| Compound | Space group | System | Functional | Calculated band gap [eV] | expt. |
|---|---|---|---|---|---|
| LaY4Cd5 | P4/mmm, no. 123 | - | PBEsol | 0.0 | - |
| SrP3 | C2/m, no. 12 | at 3 GPa | WC | 0.0 | - |
| Cd2FeHgTe4 | Pmm2, no. 25 | +0.75% [010] uniaxial strain | HSE06 | 1.5 | - |
| Sr3Al3Ge2TaO14 | P321, no. 150 | at the lattice parameters of Sr3Ga3Ge2TaO14 | HSE06 | 5.7 | - |
| Li2MnZrSe4 | P2/m, no. 10 | (001)-layered antiferromagnetic order | HSE06 | 0.6 | - |
| BaAgAlF6 | P312, no. 149 | at 3 GPa | HSE06 | 5.1 | - |
| karrooite (MgTi2O5) | Cmcm, no. 63 | shear strain of +5.4% between the [010] and [100] directions | HSE06 | 4.4 | unstrained MgTi2O5 (pseudobrookite, Cmcm): band gap = 3.4 eV |
| MnFe7 | I4/mmm, no. 139 | shear strain of +5.4% between the [100] and [001] directions | r²SCAN | 0.0 | - |
| LuZnSn2 | P4/nmm, no. 129 | - | r2SCAN+D3(BJ) | 0.0 | - |
| Sc3Tl | Pm-3m, no. 221 | - | optPBE-vdW | 0.0 | - |
| C2N2Se | Cmce, no. 64 | at 8 GPa | HSE06+D3(BJ) | 3.9 | - |
| Al2W2O7 | C2/m, no. 12 | at the lattice parameters of Al2Hf2O7 | r²SCAN | 0.0 | - |